Computed values

When the gas-phase dissociative ionization e⁻ + CHCl3 → CCl3 + H⁺ + 2 e⁻ is calculated with PBE0-D3(BJ)//ωB97X-D3(BJ), the thermochemical threshold energy at 0 K is 17.37 eV.
When the gas-phase dissociative electron attachment e⁻ + triaz → CH3CHNNNCH(CH3)2⁻ + CH3 (parent molecule: the neutral radical of the 1,3-diisopropyltriazenido ligand) is calculated with r2SCAN-D4//ωB97X-D3(BJ) (remark: not checked against measurements), the thermochemical threshold energy at 0 K is 0.91 eV.
We ran ωB97M-V//ωB97X-D3(BJ) on the gas-phase ion-pair formation e⁻ + SiH2Et → SiHEt⁺ + H⁻ + e⁻ (remark: not checked against measurements) and found that its thermochemical threshold energy at 0 K is 10.05 eV.
We ran ωB97M-V//ωB97X-D3(BJ) on the gas-phase dissociative electron attachment e⁻ + RhBr3 → RhBr2⁻ + Br (remark: not checked against measurements; a ground state's spin is unsure) and found that its thermochemical threshold energy at 0 K is -1.98 eV.
When the EI fragmentation pathway PtF + e⁻ → Pt⁺ + F + 2e⁻ (gas phase) is calculated with CCSD(T)//ωB97X-D3(BJ) (remark: not checked against measurements; includes a large, rough spin-orbit shift), the thermochemical threshold energy at 0 K is 12.31 eV.
When dissociative electron attachment to gas-phase Ta(CF3)F4 forming CF3⁻ and TaF4 is calculated with B2GP-PLYP-D3(BJ)//ωB97X-D3(BJ) (remark: not checked against measurements), the thermochemical threshold energy at 0 K is 1.04 eV.
We ran B2GP-PLYP-D3(BJ)//ωB97X-D3(BJ) on the gas-phase dissociative ionization e⁻ + TiCl3(StBu) → TiCl3⁺ + StBu + 2 e⁻ (remark: not checked against measurements) and found that its thermochemical threshold energy at 0 K is 11.82 eV.
We ran ωB97M-V//ωB97X-D3(BJ) on the gas-phase electron-impact dissociative ionization e + POI → PI⁺ + O + 2e (remark: not checked against measurements) and found that its thermochemical threshold energy at 0 K is 14.93 eV.
We ran PBE0-D3(BJ)//ωB97X-D3(BJ) on the gas-phase ion-pair formation e⁻ + AlH2(nPr) → AlH2⁻ + nPr⁺ (rearranged) + e⁻ (remark: not checked against measurements) and found that its thermochemical threshold energy at 0 K is 9.31 eV.
When the gas-phase dissociative ionization e⁻ + InMe2(NH3) → InMe2 + NH3⁺ + 2 e⁻ is calculated with B2GP-PLYP-D3(BJ)//ωB97X-D3(BJ) (remark: not checked against measurements), the thermochemical threshold energy at 0 K is 10.53 eV.
We ran PBE0-D3(BJ)//ωB97X-D3(BJ) on the gas-phase dissociative electron attachment e⁻ + InMe2Ph → InMePh⁻ + CH3 (remark: not checked against measurements) and found that its thermochemical threshold energy at 0 K is 1.19 eV.
We ran r2SCAN-D4//ωB97X-D3(BJ) on the gas-phase ion-pair formation e⁻ + SnMeI3 → SnI3⁻ + CH3⁺ + e⁻ (remark: not checked against measurements) and found that its thermochemical threshold energy at 0 K is 8.69 eV.
We ran ωB97M-V//ωB97X-D3(BJ) on dissociative electron attachment to gas-phase XeF3 yielding F⁻ and XeF2 (remark: not checked against measurements) and found that its thermochemical threshold energy at 0 K is -3.15 eV.
When dissociative electron attachment to gas-phase AsHCl2 yielding H⁻ and AsCl2 is calculated with r2SCAN-D4//ωB97X-D3(BJ) (remark: not checked against measurements), the thermochemical threshold energy at 0 K is 1.98 eV.
When the gas-phase ion-pair formation e⁻ + InH2(NH3) → InH(NH3)⁺ + H⁻ + e⁻ is calculated with ωB97M-V//ωB97X-D3(BJ) (remark: not checked against measurements), the thermochemical threshold energy at 0 K is 7.83 eV.
When the gas-phase ion-pair formation e⁻ + GaH(NH2) → Ga(NH2)⁺ + H⁻ + e⁻ is calculated with ωB97M-V//ωB97X-D3(BJ) (remark: not checked against measurements), the thermochemical threshold energy at 0 K is 8.98 eV.